According to r2SCAN, CaSnN2 [R-3m] has an ε_∞ of 6.68, a lattice contribution to the permittivity ε_latt of 14.2, a refraction index of 2.59, an optical birefringence of 0.194, an optical reflectivity at photon energies below E_g of 0.195 and an electronic contribution to the polarizability of 8.16 Å³ per formula unit.
According to HSE06, monoclinic SrPdGeO5 [#15] has an ε_∞ of 5.60, a refraction index of 2.37, an optical birefringence of 0.256, an optical reflectivity at photon energies below E_g of 0.165 and an electronic contribution to the polarizability of 14.8 Å³ per formula unit.
According to r2SCAN and r2SCAN+rVV10, rhombohedral HfZr3Se8 [#166] has an ε_∞ of 9.83, a lattice contribution to the permittivity ε_latt of 28.1, a refraction index of 3.14, an optical birefringence of 1.134, an optical reflectivity at photon energies below E_g of 0.267 and an electronic contribution to the polarizability of 56.1 Å³ per formula unit.
At the HSE06 level, monoclinic Ca2TiWO6 [#14] shows an ε_∞ of 8.03, a refraction index of 2.83, an optical birefringence of 0.164, an optical reflectivity at photon energies below E_g of 0.229 and an electronic contribution to the polarizability of 19.4 Å³ per formula unit.
At the r2SCAN and HSE06 level, perovskite rubidium copper trifluoride [#140] shows an ε_∞ of 2.41, a lattice contribution to the permittivity ε_latt of 3.64, a refraction index of 1.55, an optical birefringence of 0.036, an optical reflectivity at photon energies below E_g of 0.047 and an electronic contribution to the polarizability of 5.42 Å³ per formula unit.
At the r2SCAN and r2SCAN+rVV10 level, Sr2Bi2O2Te3 [C2/m] shows an ε_∞ of 11.5, a lattice contribution to the permittivity ε_latt of 27.1, a refraction index of 3.38, an optical birefringence of 1.527, an optical reflectivity at photon energies below E_g of 0.296 and an electronic contribution to the polarizability of 46.6 Å³ per formula unit.
According to r2SCAN and r2SCAN+rVV10, monoclinic In2ThBr6 [#15] has an ε_∞ of 4.99, a refraction index of 2.23, an optical birefringence of 0.053, an optical reflectivity at photon energies below E_g of 0.145, an electronic contribution to the polarizability of 38.8 Å³ per formula unit and a highest LO frequency of the IR-active modes of 192 cm-1.
According to r2SCAN, tetragonal Sr2Ag2TeSeF2 [#99] has an ε_∞ of 5.40, a lattice contribution to the permittivity ε_latt of 8.83, a refraction index of 2.32, an optical birefringence of 0.279, an optical reflectivity at photon energies below E_g of 0.159 and an electronic contribution to the polarizability of 24.4 Å³ per formula unit.
At the r2SCAN level, Nb2Rh2GaSb [I-42d] shows an ε_∞ of 21.8, a lattice contribution to the permittivity ε_latt of 9.25, a refraction index of 4.67, an optical birefringence of 0.014, an optical reflectivity at photon energies below E_g of 0.419 and an electronic contribution to the polarizability of 23.3 Å³ per formula unit.
At the HSE06 level, Ga2TeSeS [Cc] shows an ε_∞ of 6.63, a refraction index of 2.57, an optical birefringence of 0.145, an optical reflectivity at photon energies below E_g of 0.194 and an electronic contribution to the polarizability of 20.5 Å³ per formula unit.
At the HSE06 level, double perovskite Ca2ScOsO6 shows an ε_∞ of 4.77, a refraction index of 2.18, an optical birefringence of 0.034, an optical reflectivity at photon energies below E_g of 0.138 and an electronic contribution to the polarizability of 15.8 Å³ per formula unit.
At the HSE06 level, triclinic Lu2Co(SO4)2(TeO3)2 [#2] shows an ε_∞ of 3.07, a refraction index of 1.75, an optical birefringence of 0.115, an optical reflectivity at photon energies below E_g of 0.075 and an electronic contribution to the polarizability of 29.0 Å³ per formula unit.